First-principles data

According to HSE, manganese in an interstitial position in Si (charge 0, spin 3/2, about C3v symmetry, nucleus: Si with 4 Si at 2.34 to 2.40 Å and 1 Mn at 2.78 Å, 2.78 Å from the atom with the most spin, mean of 3 alike) (remark: the isotropic part lacks core polarization) has a ²⁹Si HFC Axx (principal value of smallest magnitude) of -2.52 MHz, an intermediate-magnitude principal value of the ²⁹Si hyperfine tensor of -4.43 MHz and a largest-magnitude principal component of A(²⁹Si) of -5.26 MHz.